formula & symmetry & system & method & remark & result & experimental value \\
\hline
SnCdO2 & Pm, no. 6 & - & MACE-MPA-0 (machine-learned potential) & - & atomic volume 17 Å3/atom & - \\
hafnium indium carbide MAX phase & - & +2.4% [1-100] uniaxial strain & SevenNet-0 (machine-learned potential) & - & strain energy per atom 4.433 meV per atom; uniaxial stress (tension positive) 3.304 GPa & - \\
HfZrTi2O8 & C222, no. 21 & -3% [010] uniaxial strain & PET-MAD-S 1.6 (machine-learned potential) & - & atomic volume 13 Å3/atom & - \\
TaSnSe4 & - & sheet & DFT (r2SCAN) & - & DOS near EF (about ±0.2 eV) 0.376 states/eV per atom & - \\
Pb4CdSe5 & I4/mmm, no. 139 & - & DFT (LDA) & - & atomic volume 27 Å3/atom & - \\
rutile VO2 & P42/mnm & -2.4% biaxial strain in the (001) plane & revTPSS & - & DOS near EF (about ±0.2 eV) 0.506 states/eV per atom; near-EF spin polarization 99.98 %; largest local spin magnetic moment μ_spin 1.062 μ_B & - \\
Hf2Zr2CN3 & Imm2, no. 44 & -2% equibiaxial strain in (010) & PET-OMAD-S (machine-learned potential) & - & strain energy per atom 18.73 meV per atom; mean in-plane normal stress in the tension-positive convention -13.41 GPa & - \\
Cu2OSe & P-6m2 & at 6 GPa & DFT-PBE & - & magnetic moment 0.1 μB/atom & - \\
Th2Cu & I4/mcm, no. 140 & - & DFT (r2SCAN) & - & lowest zone-center optical phonon frequency (negative if imaginary) 27.54 cm^-1 & - \\
LaGa6 & P4/nbm, no. 125 & - & DFT-PBEsol & - & formation enthalpy -0.4 eV atom⁻¹ & - \\
alpha-germanium telluride & R3m, no. 160 & -2.4% biaxial strain in (0001), no Poisson relaxation & DFT (LDA) & without LO-TO splitting & ω_max(Γ) 139 cm^-1 & unstrained GeTe (rhombohedral, R3m): highest zone-centre phonon 140 cm⁻¹ (A1 mode, Raman) \\
L12 Pt3Mn & Pm-3m & - & DFT (LDA) & - & DOS near EF (about ±0.2 eV) 0.855 states/eV per atom; near-EF spin polarization 36.18 %; largest local spin magnetic moment μ_spin 3.546 μ_B & ordered moment 3.64 μB (Cu3Au type, for Mn) \\
NbMoSe3S & P3m1, no. 156 & - & GFN1-xTB (tight binding) & - & atomic volume 18 Å3/atom & - \\
GeS & - & sheet, +1.5% uniaxial strain along a shortest lattice vector & SevenNet-0 (machine-learned potential) & without LO-TO splitting & ω_max(Γ) 231 cm^-1 & - \\
CaGa4O7 & C2/c, no. 15 & +1% equibiaxial strain in (001) & PBE+D3 & doubtful & hole effective mass (harmonic mean over directions) 1.739 m_0 & - \\
Hg4SeTe3 & P3m1 & - & SCAN & - & formation enthalpy -0.2 eV atom⁻¹ & - \\